Calculated properties

compound; symmetry; case; theory; remark; result
monoclinic HfO2; P21/c; N on O's site next to Nb on Hf's site, charge -1, spin 1/2, on the O site with 4 Hf at a mean 2.20 Å, about C1 symmetry, nucleus: Hf with 6 O at 2.06 to 2.25 Å and 1 N at 2.12 Å, 3.34 Å from the atom with the most spin, mean of 2 alike; r2SCAN on HSE06 geometries; "hardly checked against measurements for such a metal; the isotropic part lacks core polarization"; "isotropic ¹⁷⁷Hf hyperfine coupling a 18.0 MHz; axial ¹⁷⁷Hf hyperfine coupling b (A∥ = a + 2b) -0.41 MHz"
Ga_As near the interface of Al2O3 on GaAs(001) with As termination; -; 3.4 Å into the GaAs from interface 2, the lower As-terminated (001) face of GaAs against Al2O3, at a site bonded to 4 Ga; HSE; one site in one model; "net spin moment (charge state -1) 1 μB; length of the Ga atom's shortest bond, to Ga (charge state -1) 2.435 Å; intrinsic atomic orbital (IAO) charge of the Ga atom (charge state -1) -0.26 e; largest Hirshfeld spin of one atom, on Ga (charge state -1) 0.23 μB"
B1 MgO; -; C-for-O substitution, neutral charge state, spin magnetic moment 2 μB; r2SCAN + T-matrix; "not checked against measurements; leaves out scattering by the defect's spin or reorientation; the change in the bonds probably reaches beyond the atoms calculated"; lowest resonant phonon-scattering frequency (sharp or broad, from the scattering phase shifts) 14 THz
BN; -; recoiling N atom, hexagonal BN structure, bonded to 3 B, 192-atom cell at 0 K, at r2SCAN+rVV10's lattice, kicked along [1 -0.27 -0.73 -0.74], 64° from pointing at a bonded neighbour, on a line that passes 0.7 Å from the B atom 4.0 Å ahead, one trajectory after a recoil of 29.7 eV; r²SCAN; not checked against measurements; energy stored in the relaxed damage 9.35 eV
ferroelectric t-PbZr0.5Ti0.5O3(001) (P4mm) between (001)-oriented gold plates with no voltage across them; -; 17 cation planes thick, ending in PbO, ordered alloy, fcc Au strained to fit the film, abrupt single-domain model; r2SCAN+rVV10; not checked against measurements; "out-of-plane zero-field polarization of the structure in the film's middle 74.9 μC/cm²; electric displacement field in the film's middle 73.0 μC/cm²; out-of-plane strain in the film's middle (relative to the bulk at the same in-plane lattice) -1.1 %; mean out-of-plane polar cation-anion offset in the bulk 0.42 Å"
2H-MoSe2 (space group P63/mmc) doped with 2.0×10²¹ cm⁻³ antimony occupying 6.25% of the selenium sites; -; layered crystal in bulk form, neutral dopant superlattice, r2SCAN+rVV10 cell parameters of the undoped host, SOC excluded; TASK on r2SCAN+rVV10 geometries; the same calculation in HSE06 missed its lab check; computed change in the band gap on doping (between the host-like band edges) -0.122 eV
the reaction SiH2I2* → SiHI2* + H* on Si-terminated TaSi2(10-12) precovered with 7.9 CH3O per nm²; -; 1.53 nm² cell; RPBE//rev-vdW-DF2; "not checked against measurements; the surface itself rearranges; the layer rearranges into a lower form than its reference; an adsorbed state may be short-lived; it may split as it lands; the layer has a lower arrangement that the search missed; the search may have missed a lower arrangement of the layer; may include a further rebuilding of the surface"; reaction energy (each species adsorbed separately) 1.37 eV
rutile TiO2; P42/mnm; Os-for-Ti substitution, spin state with total moment 1 μB for defect charge -1 and 0 μB for defect charge -2; HSE; "the spin is unsure; depends on the cell's size; such values missed their lab check"; "relaxation energy (charge -1, from the geometry of charge -2) 0.50 eV; Huang Rhys factor (charge -1, from the geometry of charge -2) 19; effective phonon energy (charge -1, along the -1/-2 configuration coordinate) 15 meV; relaxation energy (charge -2, from the geometry of charge -1) 0.47 eV; Huang Rhys factor (charge -2, from the geometry of charge -1) 16; effective phonon energy (charge -2, along the -1/-2 configuration coordinate) 16 meV"
bare WC(0001), ending in W; -; ordered monolayer of the phosphonic acid C8H19O3P (R-PO(OH)2 → RPO3H* + ½ H2, R = octyl), 3.42 molecules/nm², 1 per cell; rev-vdW-DF2; "this kind of calculation missed its lab check; such changes were mostly too negative"; change in work function on coating -2.53 eV
the product complex of the gas-phase protolysis Ni(CH2CHCH2)Cp + HN(CH3)2 → Ni(N(CH3)2)Cp + CH3CHCH2; -; singlet; ωB97X-D3(BJ); -; "entropy at 298 K and 1 bar relative to the separated reactants -173.8 J/(mol K); total Hirshfeld charge on the first reactant's atoms 0.17 e"
near-interface Si-O bond in HfO2/SiO2 on Si0.75Ge0.25(001) strained to the Si lattice; -; 0.5 Å into the amorphous SiO2 from interface 1, the upper (001) face of Si0.75Ge0.25 against SiO2, total charge 0, reaction: Si-O + H2O → Si-OH + H-O; HSE; "one path at one site in one model; the molecule starts bonded to another atom; may include a change elsewhere in the stack; not checked against measurements"; energy of the initial state relative to the neutral site alone and H2O in the gas -1.46 eV
clean GaN(10-10) surface; -; "reaction SiH2Cl2(g) → SiH2Cl* + Cl* (dissociative adsorption; SiH2Cl goes to the Ga atom and Cl to the N atom) at two top atoms that face each other across a trough (bare Ga and bare N), surface cell area 1.32 nm²"; transition-state theory on HSE06-D3(BJ)//r2SCAN+rVV10; "r2SCAN+rVV10 missed its lab check on barriers; a lower path may exist"; "log10 of the rate of crossing the barrier in s⁻¹ (from the gas at 1 Torr, per free site, 700 °C) -9.1; log10 of the rate of crossing the barrier in s⁻¹ (from the gas at 1 Torr, per free site, 900 °C) -7.2; log10 of the rate of crossing the barrier in s⁻¹ (from the gas at 1 Torr, per free site, 1100 °C) -5.8; log10 of the rate constant of crossing the barrier in s⁻¹ (from the adsorbed state, 700 °C) -2.2; log10 of the rate constant of crossing the barrier in s⁻¹ (from the adsorbed state, 900 °C) 0.2; log10 of the rate constant of crossing the barrier in s⁻¹ (from the adsorbed state, 1100 °C) 2.0"
cubic GaAs; -; complex formed by a Sn-for-Ga substitution and an As vacancy, charge +1, spin 1/2, about Cs symmetry, nucleus: As with 4 Ga at 2.44 to 2.50 Å, 2.5 Å from the atom with the most spin; DD-PBE0 on HSE06 geometries; this charge is never the stable one; "quadrupole coupling eQVzz/h of ⁷⁵As 20.1 MHz; net spin on the atom (in its Voronoi cell) 0.050 electrons"
aqueous cleavage of the Si-Si bond of SiF-Si at a corner of a ten-atom cage cut from silicon and capped with H, as on a (111) face (a cluster model of silicon) by acid hydrolysis with H3O⁺; -; 3 additional explicit waters, etchant concentration 1 mol/L, direct mechanism with no adduct formation, alternative to the lowest-energy path located; PBE0-D3(BJ)/SMD//B3LYP-D4; "this method missed its lab check; a structure keeps a stray imaginary mode; probably too high, as the hydronium must stay beside the bond"; Gibbs energy barrier at 25 °C (largest rise from the reactants or any minimum reached first) 167.1 kJ/mol
amorphous oxide with a metal composition of In:Ga:Zn = 1:4:1; -; Zn atom (bonded to 4 O at 1.90 to 2.00 Å), pristine, quenched model 5; r²SCAN; "such values missed their lab check; a learned potential made the glass"; "quadrupole coupling C_Q of ⁶⁷Zn -13.2 MHz; field-gradient asymmetry η 0.49"
the second transition state in the aqueous cleavage of the Si-O bond of Si(OH)3-OGe(OH)3 (a cluster model of SiGe's oxide) by H2F3⁻; -; "3 further explicit waters, etchant at 1 mol/L, associative path; at this point: H transfer"; ωB97M-V/SMD//B3LYP-D4; -; "Si-O Wiberg bond order (bond to the leaving group) 0.45; intrinsic atomic orbital charge on the central Si 1.92 e; intrinsic atomic orbital charge on the leaving O -0.88 e"
diffusion of the pair of substitutional Co and a vacancy on Ru sites in bulk CsCl-type RuAl; -; -; r²SCAN; not checked against measurements; migration barrier 2.21 eV
amorphous InGaZnO4 cooled from the melt at 3 K/ps; -; "O atom (bonded to 1 In, 1 Ga and 2 Zn; 3.72 Å from the defect) at interstitial H (charge -1; as H on metal; nearest metals Ga at 1.8 Å, In at 1.9 Å, Ga at 2.6 Å, In at 2.8 Å and Zn at 3.5 Å)"; HSE06 on r2SCAN geometries; "such values missed their lab check; a learned potential made the glass; usually not the lowest form at this charge; includes a lasting rearrangement of the glass"; quadrupole coupling C_Q of ¹⁷O 2.73 MHz
H interstitial near the amorphous Al2O3/monolayer WSe2 interface; -; 0.4 Å into the monolayer WSe2 from interface 2, bonded to 1 O at charge +1, bonded to 1 Al at charge -1, Fermi level at the VBM of monolayer WSe2, against H2 molecules; r2SCAN+rVV10; "one site in one model; includes a wider rearrangement of the stack; not converged with the cell's size; not checked against measurements"; formation energy (charge -1) 1.80 eV
amorphous Y2Si2O7 with one added Ru atom; -; mean over the most stable site of each cell; PBEsol on r2SCAN geometries; "not checked against measurements; a learned potential made the glass"; "transition level above valence band (+3/+2) 1.39 eV; transition level above valence band (+2/+1) 2.27 eV"
Mn interface diffusion at the Cu(111) ∥ TaN(0001) CSL interface (WC-type TaN, Ta termination); -; near-coincidence 4:3 cell, rotated through 30°, TaN layer under -0.6% and -0.6% in-plane strain; GGA-PBEsol; "the same calculation in r2SCAN missed its lab check; an idealized interface"; "energy of the substitutional Mn above the most stable state of Mn there 0.00 eV; energy of the pair of substitutional Mn and a vacancy on Cu sites above the most stable state of Mn there 0.79 eV"
SiH4 at Si-terminated WSi2(112) (tetragonal polymorph) precovered by 4.0 N(CH3)2 per nm²; -; 1.24 nm² surface supercell; rev-vdW-DF2; -; Si-H bond length within the adsorbate 1.49 Å
Nb3Al; Pm-3n; free-standing (100) slab, 1.24 nm thick,, thickness: 9 atomic layers, termination: Al/Nb on each face, T = 300 K, J ∥ more conductive in-plane <100> axis; PBEsol on rescaled r2SCAN geometries; "not checked against measurements; functionals differ widely on its moments"; "ballistic conductance per width 8.71 G₀/nm; ballistic conductance per cross-sectional area 0.551 ×10¹⁵ S/m²; ratio to the bulk's ballistic conductance per area 0.569; ratio to the bulk's conductivity (at the same constant relaxation time) 0.434"
reaction Al(N(CH3)2)(Me-amd)* → Al(Me-amd)* + N(CH3)2* on Al/Cu-terminated θ-CuAl2(101); -; Me-amd: N,N'-dimethylacetamidinate; r2SCAN+rVV10//rev-vdW-DF2; this method puts whole depositions too far uphill; reaction energy (each species adsorbed separately) 0.04 eV